Simulation summary

1. amorphous Ga-Zn oxide (Ga:Zn = 1:1), H atom (neighbours Zn at 1.67 Å (which has 3 O), Zn at 1.82 Å (3 O); nearest O at 2.52 and 2.82 Å) at an O vacancy holding one H (charge 0; as H on metal; the missing O was bonded to 1 Ga and 3 Zn; nearest metals Zn at 1.8 Å, Zn at 1.9 Å, Ga at 1.9 Å, Ga at 2.9 Å and Zn at 3.0 Å): r2SCAN (remark: a learned potential made the glass; it may ionize in a larger cell; this form is never the stable one in HSE06) spin-up minus spin-down s-electron count in the atomic PAW sphere 0.042 electrons
2. a-InGaZnO₄ (cooling rate 270 K/ps), H atom (neighbours Ga at 1.66 Å (which has 2 O), In at 2.06 Å (4 O); nearest O at 2.54 and 2.75 Å) at an O vacancy holding one H (charge 0; as H on metal; the missing O was bonded to 1 In, 1 Ga and 1 Zn; nearest metals Ga at 1.3 Å, Zn at 2.2 Å, In at 2.3 Å, In at 3.1 Å and Ga at 3.5 Å): LAK on r2SCAN geometries (remark: a learned potential made the glass; it may ionize in a larger cell; this form is never the stable one in HSE06) spin-up minus spin-down s-electron count in the atomic PAW sphere 0.052 electrons
3. amorphous InGaO_x (In/Ga = 1/2), H atom (neighbours Ga at 1.58 Å (which has 3 O), Ga at 2.13 Å (3 O); nearest O at 2.58 and 2.76 Å) at an O vacancy holding one H (charge 0; as H on metal; the missing O was bonded to 1 In and 2 Ga; nearest metals Ga at 1.8 Å, Ga at 1.9 Å, In at 2.5 Å, In at 3.3 Å and Ga at 3.4 Å): r2SCAN (remark: a learned potential made the glass; this form is never the stable one in HSE06) spin-up minus spin-down s-electron count in the atomic PAW sphere 0.015 electrons